{"compound": "Au2 Ca2 Sb1", "space_group": "No. 71", "method": "r2SCAN+rVV10", "ρλ product along the least favorable axis [×10⁻¹⁶ Ω m²]": 26.3}
{"compound": "Ag8 Al1 Zn2", "space_group": "No. 12", "method": "r²SCAN", "imaginary part of the interband dielectric function at 0.5 eV": 56, "imaginary part of the interband dielectric function at 0.75 eV": 44, "imaginary part of the interband dielectric function at 1 eV": 24, "imaginary part of the interband dielectric function at 1.25 eV": 9.5, "imaginary part of the interband dielectric function at 1.5 eV": 5.1, "imaginary part of the interband dielectric function at 2 eV": 3.5}
{"compound": "NiH₃IO₆·6H₂O", "space_group": "No. 7", "method": "r2SCAN+rVV10", "nearest-neighbour H–O distance [Å]": 0.98, "nearest-neighbour I–O distance [Å]": 1.81, "nearest-neighbour Ni–O distance [Å]": 2.01}
{"compound": "Bi1 Np1 O4", "space_group": "No. 123", "method": "r²SCAN", "ΔH_f [eV/atom]": -2.43}
{"compound": "Ca1 Hf1 Rh4 Si4", "space_group": "No. 123", "method": "r²SCAN", "ω_p [eV]": 3.10, "rms Fermi velocity ⟨v_F²⟩^(1/2) [×10⁵ m/s]": 5.29, "figure of merit ρ_0λ [×10⁻¹⁶ Ω m²]": 29.0, "minimum plasma energy ħω_p [eV]": 2.73, "Drude plasma energy (maximum over directions) [eV]": 3.27, "ρλ product along the best axis [×10⁻¹⁶ Ω m²]": 25.5}
{"compound": "Na4 Pu3 S8 Sb1", "space_group": "No. 166", "method": "r²SCAN", "average electron effective mass [m_0]": 10.00}
{"compound": "Ca2Pd2Ge", "space_group": "Fdd2", "method": "r²SCAN", "calculated bandgap energy [eV]": 0.00}
{"compound": "yttrium cobaltite", "space_group": "No. 62", "method": "r2SCAN+U", "electron effective mass along the c axis [m_0]": 0.93, "m_e*[100] [m_0]": 0.95, "electron effective mass along the b axis [m_0]": 10}
{"compound": "Al2 Nb1", "space_group": "No. 65", "method": "r²SCAN", "absorption cross section per unit volume of a small sphere in water from 400 to 700 nm [μm²/μm³]": 14, "absorption cross section per unit volume of a small sphere in water from 700 to 1350 nm [μm²/μm³]": 4.9}
{"compound": "Mo1 O6 Sc1 W1", "space_group": "No. 163", "method": "r2SCAN+U", "nearest-neighbour W–O distance [Å]": 1.92, "nearest-neighbour Sc–O distance [Å]": 2.10, "nearest-neighbour Mo–O distance [Å]": 2.15}
{"compound": "Ca2Mg2As2O", "space_group": "I4/mmm", "method": "r²SCAN", "As 4s PDOS per atom integrated over occupied states": 1.8, "occupied As 4s band center relative to the valence band maximum [eV]": -9.75, "As 4p PDOS per atom integrated over occupied states": 5.0, "occupied As 4p band center relative to the valence band maximum [eV]": -1.49, "O 2p PDOS per atom integrated over occupied states": 5.5, "occupied O 2p band center relative to the valence band maximum [eV]": -4.40}
{"compound": "Bi1 Ge2 Hf1 O8", "space_group": "No. 119", "method": "r²SCAN", "bulk modulus K [GPa]": 181}